First-principles data

With PBE, we obtain for Cs2Au2I3Br3 (Fmm2) (remark: doubtful) a theoretical electronic band gap of 0.59 eV. Calculations on a neutral vacant P site (Va_P) in trigonal In₃NPAs (P3m1) (24-atom cell, μi = μi(pure element)) with LDA yield a ΔEf of 1.68 eV. Calculations on a neutral H interstitial defect (Hᵢ) in orthorhombic Ga₂AlP₃ (Imm2) (30-atom cell, μi = μi(pure element)) with PET-OMAD-S (machine-learned potential) yield a ΔEf of 0.96 eV. With HSE03, we obtain for rhombohedral MnSbS₃ (R3̄) a largest local spin magnetic moment μ_spin of 3.553 μ_B. With PBEsol, we obtain for a neutral vacant P site (Va_P) in rhombohedral In₃AlP₃As (R3m) (32-atom supercell) (remark: doubtful: the moment doesn't fit the electron count, so bands are partly filled on this k-mesh) a net spin magnetic moment per cell of 0.676 μ_B and a largest local spin magnetic moment μ_spin of 0.066 μ_B. With PET-MAD-S 1.6 (machine-learned potential), we obtain for hexagonal HfNbC₂ (P6̄m2) a heat of formation of -0.79 eV/atom. Calculations on orthorhombic WMoSi₄ (Cmmm) with PBE yield a heat of formation of -0.41 eV/atom. With BLYP, we obtain for Cd incorporated on the Mg sublattice (Cd_Mg) in tetragonal MgRuSn₄ (I4/mcm) (1 out of 4) (remark: doubtful: it includes the strain energy of another functional's geometry) a substitution energy of 0.81 eV. With PBE, we obtain for K incorporated on the Ba sublattice (K_Ba) in cubic BaSr (Pm3̄m) (1 out of 16) a lattice constant a of 4.909 angstrom, a mean dopant–neighbour distance over the 8 closest atoms of 4.256 angstrom and a change in average atomic volume of 0.349 %. Calculations on a two-dimensional structure of Mo₃SeS₅ with PBE yield an average distance from each atom to its closest neighbor of 2.426 angstrom, a distance between the outermost atomic planes of 3.288 angstrom, a lattice constant a of 5.552 angstrom, an average distance between Se and its 3 nearest neighbours of 2.542 angstrom and an average distance between S and its 3 nearest neighbours of 2.413 angstrom. With PBE, we obtain for orthorhombic GeSc₂SeS₃ (Imm2) a harmonic mean of the directional hole effective masses of 0.208 m_e and an energy of mixing ΔE_mix (reference states: GeSc₂Se₄ and GeSc₂S₄, both in space group I4̄m2) of 17.98 meV per atom. With PBEsol, we obtain for the (10-10) surface of CsZrBr3 (P63/mmc) (20.7 Å film) an average distance from each atom to its closest neighbor of 2.929 angstrom, a slab thickness between the outermost nuclei of 18.58 angstrom and a min. internuclear distance of 2.753 angstrom.